DFT results

trigonal HgO in P3₂21, trigonal, electrons in the conduction band
functional: r2SCAN+SOC
thermopower at room temperature for a doping level of 1e+18 cm⁻³: -588 μV/K
thermopower at room temperature for a doping level of 1e+19 cm⁻³: -390 μV/K
thermopower at room temperature for a doping level of 1e+20 cm⁻³: -192 μV/K
thermopower at room temperature for a doping level of 1e+21 cm⁻³: -35 μV/K

monoclinic Ba₃Zr₂VO₉ in C2/m, monoclinic, at 600 K
functional: r2SCAN+U
ω at 50% κph accumulation (100 nm grains): 108 1/cm
ω at 90% κph accumulation (100 nm grains): 292 1/cm